At the DFT-PBEsol level, the (010) surface of β-NaFeO2-type ZnGeN2 (9.6 Å film) shows a surface energy of 1.80 J/m². According to DFT-PBEsol, a neutral vacancy on the Al sublattice (V_Al) (site 3 of 3) in TiAl2 in Cmmm (36-atom cell) has a mean outward shift of the defect site's first shell of neighbours of -0.011 Å and a largest shift of a host atom of 0.063 Å.